compound  symmetry  case  method  result  experiment
monoclinic Al<sub>15</sub>Cu<sub>16</sub>BiSe<sub>16</sub>S<sub>16</sub>  C2, No. 5  (021) face  DFT (r2SCAN)  surface energy 0.52 J/m²  -
tetragonal Ga<sub>5</sub>Mg<sub>2</sub>  I4/mmm, No. 139  -  DFT (r2SCAN)  surface energy of the lowest termination of the easiest face 0.76 J/m²; work function of the lowest termination of the easiest face 4.28 eV  -
monoclinic Au<sub>2</sub>AsP<sub>2</sub>  C2/m, No. 12  -  DFT (r2SCAN)  energy of formation -0.16 eV per atom  -
hexagonal ZnNiU  P-62m, No. 189  (11-21) face  DFT (r2SCAN)  adsorption energy of whole H2S in r2SCAN -0.71 eV  -
tetragonal Mo<sub>5</sub>As<sub>4</sub>  I4/m, No. 87  -  DFT (r2SCAN)  volume 16.9 Å³ per atom  -
wurtzite CdSe  P63mc  -  DFT (r2SCAN)  electronic permittivity by r2SCAN 6.37  electronic permittivity = 6.2
MoSi2-type Ti2Zn  I4/mmm  -  r2SCAN+rVV10  bulk modulus 125 GPa  -
NaLaTiO4  Cmc21  -  hybrid DFT (HSE06)  volume 13.0 Å³ per atom  -
orthorhombic TaCu<sub>3</sub>Te<sub>2</sub>Se<sub>2</sub>  Cmm2, No. 35  -  r2SCAN+rVV10  volume 23.9 Å³ per atom  -
tetragonal Pd<sub>2</sub>CeSi<sub>2</sub>  I4/mmm, No. 139  -  DFT (r2SCAN)  volume 17.8 Å³ per atom  -
ZnInGaSe4  I-4  -  r2SCAN+rVV10  density 5.32 g/cm³; energy above competing phases 2 meV/atom; cohesive energy 3.33 eV/atom  -
Zr3AsTe3  P63/m  -  r2SCAN+rVV10  net moment 0.00 μB per atom  -
hexagonal Al<sub>2</sub>Nb  P6<sub>3</sub>/mmc, No. 194  (11-22) face  DFT (r2SCAN)  surface energy 1.50 J/m²  -
monoclinic Mn<sub>3</sub>Ca<sub>2</sub>O<sub>8</sub>  C2/m, No. 12  -  r2SCAN+U+rVV10  calculated band gap 2.05 eV  -
YCoSn  Pnma  (101) surface  RPBE  adsorption energy of H by RPBE -0.85 eV; adsorption energy of OH by RPBE -1.63 eV; adsorption energy of H less that of OH by RPBE 0.78 eV  -
Sc2Pt3Si5  Cmc21  (010) surface  DFT (r2SCAN)  surface energy 1.08 J/m²  -
Mg3ZnS4  P-43m  -  r2SCAN+rVV10  volume 21.6 Å³ per atom  -
Ag16Sn7ReTe8S16  Fmm2  -  r2SCAN+rVV10  largest atomic moment 0.44 μB; magnetisation 0.00 T; lead of parallel spins over the best other order -1 meV per magnetic atom  -
half-Heusler MgLiP  F-43m, No. 216  (211) face  r2SCAN+rVV10  surface energy 1.16 J/m²  -
tetragonal Ru<sub>2</sub>SrB<sub>2</sub>  I4/mmm, No. 139  -  hybrid DFT (HSE06)  calculated band gap 0.00 eV  -
orthorhombic Pd<sub>5</sub>BaAs<sub>2</sub>  Immm, No. 71  -  DFT (r2SCAN)  energy of formation -0.61 eV per atom  -
MgV2O5  Cmcm  -  hybrid DFT (HSE06)  calculated least direct gap 3.87 eV  -
OsPtSb6  C2/m  -  hybrid DFT (HSE06)  calculated band gap 0.11 eV  -
Bi3Te4  P-3m1  -  rev-vdW-DF2  density 7.74 g/cm³; energy above competing phases -1 meV/atom; states at Fermi level 0.01 per eV per atom  -